Computed values

Q: What does DFT (PBEsol) give for S interface diffusion at the Ir(111) ∥ TaN(0001) CSL interface (WC-type TaN, N termination) (lattices matched 16:13 by surface cells, in-plane rotation 13.9°, TaN lattice strained to fit by 2.7% and 2.7%) (remark: the same calculation in r2SCAN missed its lab check; an idealized interface)?
A: The Em of the substitutional S–Ir vacancy pair along [-101] is 2.62 eV, the Em of the substitutional S–Ir vacancy pair along [1-21] is 2.62 eV, the migration energy of the S interstitial or interstitialcy along [-101] is 1.90 eV and the migration energy of the S interstitial or interstitialcy along [1-21] is 1.90 eV.